formula; case; method; remark; result
decomposition of adsorbed Si(CH₃)(OC(CH₃)(CHC(CH₃)(O))) to adsorbed SiOC(CH₃)(CHC(CH₃)(O)) and adsorbed CH₃ on Mo(110); -; optB88-vdW//rev-vdW-DF2; the same calculation in rev-vdW-DF2 missed its lab check; forward activation barrier from the adsorbed reactant 1.23 eV
the reaction Ta(N(CH3)2)2* → Ta(N(CH3)2)* + N(CH3)2* on Al-terminated Al3Ta(110); -; rev-vdW-DF2; this method missed its lab check; forward activation barrier from the adsorbed reactant 1.10 eV
reaction Ir(MeCp)(chd)* → Ir(chd)* + (MeCp)* on Ir(111) precovered with 3.7 NH per nm²; 1.61 nm² cell, chd: 1,3-cyclohexadiene; optB88-vdW//rev-vdW-DF2; "the same calculation in rev-vdW-DF2 missed its lab check on clean surfaces' barriers; the search may have missed a lower arrangement of the layer; DFT didn't follow the whole path"; forward activation barrier from the adsorbed reactant 1.10 eV
CH₃CH₂O(a) → CH₃CHO(a) + H(a) on the W(110) facet; -; rev-vdW-DF2; this method missed its lab check; forward activation barrier from the adsorbed reactant 0.82 eV
reaction Ti(CH3CH(CH3)OH)N* → TiN* + CH3CH(CH3)OH* on N/Ti-terminated TiN(100); -; optB88-vdW//rev-vdW-DF2; the same calculation in rev-vdW-DF2 missed its lab check; forward activation barrier from the adsorbed reactant 0.46 eV
BI₃(a) → BI₂(a) + I(a) on the Cu(111) facet; -; optB88-vdW//rev-vdW-DF2; the same calculation in rev-vdW-DF2 missed its lab check; "forward activation barrier from the adsorbed reactant 0.00 eV; transition-state energy referenced to the vapour-phase reactant -1.84 eV"
PH₃(ads) → PH₂(ads) + H(ads) on Si-terminated RhSi(011) (MnP type, axes b < a < c); -; optB88-vdW//rev-vdW-DF2; "the same calculation in rev-vdW-DF2 missed its lab check; the barrier may be too low, as DFT didn't follow the whole path"; "forward activation barrier from the adsorbed reactant 0.46 eV; transition-state energy referenced to the vapour-phase reactant -0.62 eV"
the reaction CFCO* → CF* + CO* on Ru(0001); -; r2SCAN+rVV10//rev-vdW-DF2; the same calculation in rev-vdW-DF2 missed its lab check; forward activation barrier from the adsorbed reactant 0.30 eV